[r2SCAN+rVV10] 4-atom Co cluster supported on TiN(111), where a full O layer sits in the lattice sites of the next N layer and one O in three bears H, lowest-energy structure found, unreacted with the surface (remark: this method missed its lab check; rests on an intact structure that is metastable against reacting with the surface; an idealized termination; the reference is hcp Co, though this method puts fcc lower): formation energy per metal atom (reference: bulk metal) = 2.26 eV
[RPBE//r2SCAN+rVV10] hydroxylated monoclinic ZrO2(001), with 7.5 bridging OH per nm², reaction O-TiCl3* + H2O → O-TiCl2(OH)* + HCl (co-reactant's ligand exchange; following O-H* + TiCl4 → O-TiCl3* + HCl; the grafted Ti is bonded to two O and one OH of the surface), 1.07 nm² cell (remark: not checked against measurements): energy of adsorption of the unreacted species (exothermic taken as negative) = -0.49 eV, ΔE_rxn (separated reactants → separated products) = 0.52 eV, reaction energy ΔE at the best site sampled, with reactants and products at infinite separation = -0.03 eV, energy of reaction with all products still adsorbed, relative to the isolated reactants = 0.54 eV, desorption energy of the gas-phase product = -0.02 eV